{"formula": "aqueous H2SO5 oxidation of Si(OH)2F-CH2SiH3 at its Si-C bond (cluster model of SiC or SiCO)", "case": "+3 explicit H2O, [preassociated etchant] = 1 M, stepwise oxidation", "xc": "PBE0-D3(BJ)/SMD//B3LYP-D4", "remark": "this method missed its lab check", "ΔGRC relative to isolated reactants (T = 25 °C) [kJ mol⁻¹]": 16.2, "Gibbs free energy of the first transition state (Si-O bond formation and H transfer) relative to the separated reactants at 25 °C [kJ mol⁻¹]": 66.2, "G(adduct intermediate) − G(separated reactants) at 25 °C [kJ mol⁻¹]": 62.4, "Gibbs energy of the second transition state relative to the separated reactants (C-O forms, Si-C breaks, O-O breaks and 2 H transfers, 25 °C) [kJ/mol]": 117.5, "G_rel of the product complex (25 °C, reference: infinitely separated reactants) [kJ mol⁻¹]": -296.3}
{"formula": "a-In-Zn-O (cation ratio In:Zn = 2:1)", "case": "O atom (bonded to 3 In; 2.78 Å from the defect) at an O vacancy holding one H (charge +1; as H on metal; the missing O was bonded to 3 In and 1 Zn; nearest metals In at 1.9 Å, In at 2.3 Å, In at 2.3 Å, Zn at 2.7 Å and In at 3.3 Å)", "xc": "LAK on r2SCAN geometries", "remark": "such values missed their lab check; a learned potential made the glass", "¹⁷O NMR quadrupolar coupling parameter C_Q [MHz]": 4.73}
{"formula": "AbC/AbC-stacked ZrSSe over ZrSe2 (Se, Zr and S planes from the bottom up)", "case": "bottom-up stacking notation, uppercase anions, strained into a commensurate 1×1 cell", "xc": "LDA", "remark": "not checked against measurements; rough, as the gap is nearly or fully closed", "computed band gap Eg [eV]": 0.12}
{"formula": "fluorine substituting for oxygen in amorphous indium gallium oxide with In:Ga = 1:5", "case": "mean over sites, EF = E_CBM, vs. ½F2 and ½O2", "xc": "HSE06 (relaxed in HSE06)", "remark": "a learned potential made the glass; not checked against measurements", "charged-state formation energy (q = +1) [eV]": -0.17}
{"formula": "the aqueous conversion of [Co(C7H4O3)(H2O)4] (octahedral, quartet, ligand bound by 1 carboxyl O and 1 phenolic O) to [Co(C7H4O3)(H2O)5] (octahedral, quartet, ligand bound by 1 carboxyl O)", "case": "balanced by liquid water; ligand, in any protonation state: salicylate", "xc": "PBE0-D3(BJ)/SMD//B3LYP-D4 with no outer waters", "remark": "not checked against measurements", "standard Gibbs energy difference (products − reactants) at 25 °C [kJ mol⁻¹]": 30.9}
{"formula": "borophosphosilicate glass with three B and two P to 14 Si (modelled as Si28B6P4O75)", "case": "reaction P=O + HCl → P(Cl)-OH of one molecule with one P=O bond, at one 1.45 Å bond picked as typical, with the attacked P bonded to O at 1.45, O at 1.57, O at 1.57 and O at 1.58 Å, and the double bond's O to 1 P", "xc": "transition-state theory on r2SCAN+rVV10", "remark": "not checked against measurements; the glass is a bond-switching model; no tunnelling or back reaction", "pre-exponential factor including the ZPE term at 900 °C (log10 of the value in s⁻¹)": 11.5}
{"formula": "polar orthorhombic (Pca21) ZrO2 with Nd on 6.25% of the cation sites and compensating vacancies on 1.56% of the O sites", "case": "biaxially strained (-2%) (001) film, single Zr30Nd2O63 SQS, coherent polarization reversal, O-crossing path through Pbcm (cation planes traversed)", "xc": "GGA-PBEsol", "remark": "not checked against measurements", "polarization switching barrier [meV per formula unit]": 119.2, "energy of the switched state relative to the initial state, with the dopant sites unchanged [meV per formula unit]": 3.3, "spontaneous polarization Ps (half the switched charge along c) [μC/cm²]": 65.1}
{"formula": "reaction of WCl2F3 with HF to form WClF4 and HCl in the gas phase", "xc": "transition-state theory with Eckart tunneling on PBE0-D3(BJ)//ωB97X-D3(BJ)", "remark": "the same calculation in ωB97M-V missed its lab check on rates; overstated, as the saddle lies below the reactants; strong spin-orbit coupling is left out", "log₁₀ of the rate coefficient in cm³ molecule⁻¹ s⁻¹ at 100 °C in the high-pressure limit": -11.6, "log₁₀ of the rate coefficient in cm³ molecule⁻¹ s⁻¹ at 200 °C in the high-pressure limit": -12.0, "log₁₀ of the rate coefficient in cm³ molecule⁻¹ s⁻¹ at 300 °C in the high-pressure limit": -12.3, "log₁₀ of the rate coefficient in cm³ molecule⁻¹ s⁻¹ at 400 °C in the high-pressure limit": -12.4}
{"formula": "the reaction CHCHCHC* → CCHCHC* + H* on Al/Ru-terminated RuAl(110)", "xc": "harmonic transition-state theory on optB88-vdW//rev-vdW-DF2", "remark": "the same calculation in rev-vdW-DF2 missed its lab check on barriers", "lg(k_fwd/s⁻¹) at 200 °C": 11.4, "lg(k_fwd/s⁻¹) at 300 °C": 11.7, "lg(k_fwd/s⁻¹) at 400 °C": 11.9, "log10 of the reverse rate constant in s⁻¹ at 300 °C, per site at unit coverages": 8.0}
{"formula": "2H-WSe2", "sg": "P6_3/mmc, #194", "case": "(Cl_Se–V_Se) defect complex, 2H polytype, at the measured lattice, charge 0, C1 symmetry, local vibrational mode: the only one", "xc": "RPBE", "remark": "may lie within the host's longitudinal optical band", "mode frequency (harmonic) [1/cm]": 311}
{"formula": "amorphous phase of In-Ga-Zn-O with 1:3:6 cation stoichiometry", "case": "O atom (bonded to 1 Ga and 2 Zn at 1.84 to 1.94 Å), defect-free, melt-quenched sample 6", "xc": "LAK on r2SCAN geometries", "remark": "such values missed their lab check; a learned potential made the glass", "¹⁷O NMR quadrupolar coupling parameter C_Q [MHz]": 4.71}
{"formula": "ordered Hf0.5Zr0.5O2", "sg": "Pc, #7", "case": "O_i, total magnetic moment 0 μB for q = +2 and 1 μB for q = +1, metastable configuration at q = +2", "xc": "HSE", "remark": "one charge is never the lowest (negative U); one vibration describes it poorly; from an extrapolated curve; such barriers missed their lab check, and real ones can be far lower", "Eb,n (classical, CC diagram, q = +2 before capture) [eV]": 0.09}